DFT results

originally adsorbate-free amorphous HfO2 following oxygen-to-fluorine exchange (5.0 O removed per nm², 2 F added per O removed), reaction O(surface) + F2(g) → 2 F(surface) + 1/2 O2(g), 1.20 nm² cell
functional: RPBE//r²SCAN+rVV10
remark: not checked against measurements; a rebuilt layer, which a real surface needn't reach; one patch of a glass that a learned potential made
mean differential reaction energy over the range from zero to this coverage: -4.68 eV

Br-substituted β-Ga2O3(010) (rearranged, initially clean, 5.1 O replaced per nm², 2 Br per replaced O), reaction O(surface) + Br2(g) → 2 Br(surface) + 1/2 O2(g), 1.37 nm² cell
functional: rev-vdW-DF2//r²SCAN+rVV10
remark: not checked against measurements; a rebuilt layer, which a real surface needn't reach
mean differential reaction energy over the range from zero to this coverage: -0.29 eV

Ir(111) surface carrying 3.9 adsorbed sulfur atoms per nm², with no termination before adsorption, reaction 1/2 S2(g) → S(surface), 0.76 nm² cell
functional: r²SCAN+rVV10
remark: this method missed its lab check
mean differential reaction energy over the range from zero to this coverage: -3.27 eV
average reaction energy from 1.3 per nm² to this coverage: -3.23 eV

bare buckled-dimer Ge(100), p(2×2) cell, following hydrogen adsorption to 6.3 × 10¹⁴ cm⁻², reaction H(g) → H(surface), 1.28 nm² cell
functional: r²SCAN+rVV10
remark: this method missed its lab check on metals
mean differential reaction energy over the range from zero to this coverage: -3.00 eV

Ni(100) surface carrying 1.0 adsorbed nitrogen atoms per nm², with no termination before adsorption, reaction 1/2 N2(g) → N(surface), 0.96 nm² cell
functional: RPBE//r²SCAN+rVV10
remark: r2SCAN+rVV10 missed its lab check; its electronic state is in doubt
mean differential reaction energy over the range from zero to this coverage: -0.56 eV

anatase-phase TiO2(101) slab, bare at the start, after O → 2 Br replacement at 0.9 O sites per nm², reaction O(surface) + Br2(g) → 2 Br(surface) + 1/2 O2(g), 1.16 nm² cell
functional: r²SCAN+rVV10
remark: not checked against measurements
mean differential reaction energy over the range from zero to this coverage: 0.35 eV

Cl-adsorbed GaAs(110) (θ = 3.0 Cl/nm², initially adsorbate-free surface), reaction Cl(g) → Cl(surface), 1.35 nm² cell
functional: HSE06//r²SCAN+rVV10
remark: r2SCAN+rVV10 missed its lab check on metals; a rebuilt layer, which a real surface needn't reach
mean differential reaction energy over the range from zero to this coverage: -2.91 eV

hydroxyl-terminated MgO(111) slab with 13.1 bridging OH per nm², modified by substituting Cl for 13.1 OH per nm², reaction OH(surface) + 1/2 Cl2(g) → Cl(surface) + 1/2 O2(g) + 1/2 H2(g), 0.92 nm² cell
functional: r²SCAN+rVV10
remark: not checked against measurements; a rebuilt layer, which a real surface needn't reach
mean differential reaction energy over the range from zero to this coverage: 1.88 eV